Calculated properties

Y₂Au₄Zn₃Al (P-4m2) / r2SCAN / DOS(E_F) (with SOC): 0.48 per eV per atom
Ag2ZnSbS4 (I-4) / r2SCAN / DOS(E_F) (with SOC): 0.30 per eV per atom
CaScHf₂N₄ (Imma) / r2SCAN / DOS(E_F) (with SOC): 0.15 per eV per atom / atomisation energy per atom including spin-orbit effects: 6.60 eV per atom
KCuSbI₆ (C2) / r2SCAN+U+rVV10 / DOS(E_F) (with SOC): 0.37 per eV per atom
PaCuSi (P63/mmc) / r2SCAN / DOS(E_F) (with SOC): 0.42 per eV per atom
Hf₃As (C2/c) / r2SCAN / DOS(E_F) (with SOC): 0.51 per eV per atom
Bi₄I (C2/m) / r2SCAN+rVV10 / DOS(E_F) (with SOC): 0.32 per eV per atom
HfZrRhCu (F-43m) / r2SCAN / DOS(E_F) (with SOC): 0.78 per eV per atom / atomisation energy per atom including spin-orbit effects: 5.66 eV per atom